Compound & Symmetry & Case & Functional & Remark & Result \\
\hline
Sc2TaNbO8 & P2 & - & r2SCAN meta-GGA & - & median energy of optical transitions 7.648 eV; excess enthalpy over a mechanical mixture of Pnc2 ScTaO4 and Pnc2 ScNbO4 0.973 meV atom⁻¹ \\
Zr8C3N5 & Cm & neutral Zr-site vacancy (site 3 of 8), 48-atom supercell, referenced to the pure elements & r2SCAN meta-GGA & - & E_f 5.27 eV \\
TaMo3(110) surface & Fm-3m & slab thickness = 11.2 Å & DFT (PBEsol) & - & work function 4.61 eV \\
Sc2MnPt9 & P4/mmm & - & EV93 & - & average DOS within approximately ±0.4 eV of the Fermi level 0.695 states/eV per atom; near-EF spin polarization 14.36 %; largest local spin magnetic moment μ_spin 3.826 Bohr magnetons \\
ScPd3Au3 & R-3 & - & DFT-LDA & - & calculated band gap 0.00 eV \\
WSTe & R3m & freestanding sheet, 4L & rVV10 & doubtful: the gap is so narrow that the bands may be inverted & electron band mass 0.71 m0 \\
HfTi4C2N3(001) surface & C2/m & slab thickness = 14.5 Å & r2SCAN+SOC & - & work function 3.74 eV \\
FrSnAs & P63mc & (10-10) surface, 3.7 Å film & HISS+SOC & - & calculated lowest direct band-gap energy E_dir 1.317 eV \\